DFT results

When MgSnCl6 (P312) is calculated with DFT-PBEsol, the lowest q = 0 optical phonon frequency ν_opt (minus sign if imaginary) is 88.40 cm-1, the average electronic part of the relative permittivity is 3.871 and the long-wavelength refractive index n∞ averaged over polarisation directions is 1.967.
We ran PET-OMat-S (machine-learned potential) on Ba5In (#123) and found that its lowest q = 0 optical phonon frequency ν_opt (minus sign if imaginary) is 27.37 cm-1.
We ran PET-OMat-S (machine-learned potential) on Mn5Fe4Ni (P4/mmm) and found that its lowest q = 0 optical phonon frequency ν_opt (minus sign if imaginary) is 86.93 cm-1.
When Sc4PtAuAg6 (#107) is calculated with PET-OMat-S (machine-learned potential), the lowest q = 0 optical phonon frequency ν_opt (minus sign if imaginary) is 47.18 cm-1.
When Ag2CuAu9 (#12) is calculated with DFT-PBEsol, the lowest q = 0 optical phonon frequency ν_opt (minus sign if imaginary) is 49.01 cm-1.
We ran PET-OMat-S (machine-learned potential) on BaMgAgGa2 (#22) and found that its lowest q = 0 optical phonon frequency ν_opt (minus sign if imaginary) is 35.78 cm-1.
We ran BEEF-vdW on LaZnPS (#166) and found that its lowest q = 0 optical phonon frequency ν_opt (minus sign if imaginary) is 43.92 cm-1.
We ran PET-OMAD-S (machine-learned potential) on ZrNbW (#74) and found that its lowest q = 0 optical phonon frequency ν_opt (minus sign if imaginary) is 113.0 cm-1.
When Nb5Ga3C (P63/mcm) is calculated with SevenNet-0 (machine-learned potential), the lowest q = 0 optical phonon frequency ν_opt (minus sign if imaginary) is 54.00 cm-1.
When CrCu5P (#123) is calculated with MACE-MPA-0 (machine-learned potential) (remark: not the ground state), the lowest q = 0 optical phonon frequency ν_opt (minus sign if imaginary) is 108.9 cm-1.
When ZrCoSi3 (#65) is calculated with PET-OMat-S (machine-learned potential), the lowest q = 0 optical phonon frequency ν_opt (minus sign if imaginary) is 101.6 cm-1.
When C10H10Cl2HgN6O2 (P-1) is calculated with rVV10, the lowest q = 0 optical phonon frequency ν_opt (minus sign if imaginary) is 20.21 cm-1.
When HfPtGe (#186) is calculated with PET-MAD-S 1.6 (machine-learned potential), the lowest q = 0 optical phonon frequency ν_opt (minus sign if imaginary) is 74.57 cm-1.
We ran PET-OMat-S (machine-learned potential) on Co3Ni4 (#139) and found that its lowest q = 0 optical phonon frequency ν_opt (minus sign if imaginary) is 95.53 cm-1.
We ran DFT-PBEsol on Mg3WN4 (#121) and found that its lowest q = 0 optical phonon frequency ν_opt (minus sign if imaginary) is 235.4 cm-1.
We ran MACE-MPA-0 (machine-learned potential) on TiMnFeGa (#215) and found that its lowest q = 0 optical phonon frequency ν_opt (minus sign if imaginary) is 125.7 cm-1.
When TaPd7 (Fm-3m) is calculated with PET-MAD-S 1.6 (machine-learned potential), the lowest q = 0 optical phonon frequency ν_opt (minus sign if imaginary) is 25.91 cm-1.
When MgBe3Se4 (#215) is calculated with PET-OMAD-S (machine-learned potential), the lowest q = 0 optical phonon frequency ν_opt (minus sign if imaginary) is 105.9 cm-1.
We ran vdW-DF2 on Au2HgSiSe4 (I-42m) and found that its lowest q = 0 optical phonon frequency ν_opt (minus sign if imaginary) is -28.81 cm-1.
We ran WC on a two-dimensional crystal of MgCl2 (under an in-plane biaxial strain of +1%) and found that its lowest q = 0 optical phonon frequency ν_opt (minus sign if imaginary) is 153.6 cm-1.
When MgAgCl3 (#162) is calculated with PET-OMAD-S (machine-learned potential), the lowest q = 0 optical phonon frequency ν_opt (minus sign if imaginary) is 34.73 cm-1.
When Mg2CuAlS4 (#121) is calculated with MACE-MPA-0 (machine-learned potential), the lowest q = 0 optical phonon frequency ν_opt (minus sign if imaginary) is 81.71 cm-1.
When La3Pd4Cd4 (Immm) is calculated with DFT-PBEsol, the lowest q = 0 optical phonon frequency ν_opt (minus sign if imaginary) is 50.64 cm-1.
When C8H12N4 (P-1) (at 0.5 GPa) is calculated with PET-OMAD-S+D3(BJ) (machine-learned potential), the lowest q = 0 optical phonon frequency ν_opt (minus sign if imaginary) is 69.66 cm-1.
When Lu (P63/mmc) (+1.5% uniaxial strain along [11-20], other dimensions held) is calculated with SevenNet-l3i5 (machine-learned potential), the lowest q = 0 optical phonon frequency ν_opt (minus sign if imaginary) is 57.62 cm-1.
We ran SevenNet-l3i5 (machine-learned potential) on Ta2Fe3Ni4 (C2/m) and found that its lowest q = 0 optical phonon frequency ν_opt (minus sign if imaginary) is 63.50 cm-1.
When NaTlAs (#12) is calculated with PET-MAD-S 1.6 (machine-learned potential), the lowest q = 0 optical phonon frequency ν_opt (minus sign if imaginary) is 39.99 cm-1.
When CaYPTe (#160) is calculated with DFT-r2SCAN, the lowest q = 0 optical phonon frequency ν_opt (minus sign if imaginary) is 110.4 cm-1.
When SrNiPdSi (#187) is calculated with PET-OMat-S (machine-learned potential), the lowest q = 0 optical phonon frequency ν_opt (minus sign if imaginary) is 42.29 cm-1.
We ran rVV10 on Si2HCl5 (#14) (pressurized to 1.5 GPa) and found that its lowest q = 0 optical phonon frequency ν_opt (minus sign if imaginary) is 18.01 cm-1.
When SrAgCl6 (#166) is calculated with SevenNet-0 (machine-learned potential), the lowest q = 0 optical phonon frequency ν_opt (minus sign if imaginary) is -53.07 cm-1.
When NbPt6Ga (#123) is calculated with DFT-PBEsol, the lowest q = 0 optical phonon frequency ν_opt (minus sign if imaginary) is 78.79 cm-1.